compound & symmetry & case & functional & remark & ionization energy [eV] \\
\hline
K$_2$Pd$_2$CoS$_4$(110) slab & Fmmm & film 5.3 angstroms in thickness & HSE06 hybrid DFT & - & 3.7 \\
MnPd2O6 & P-31m & sheet, 1 layer & r²SCAN+rVV10 & - & 8.1 \\
RhPCl$_2$ & P3m1 & 2D sheet, 1L nanosheet & vdW-DF2 & doubtful & 7.5 \\
ScSeS(100) slab & P$\bar{1}$ & film 3.7 angstroms in thickness & DFT (PBEsol) & - & 5.1 \\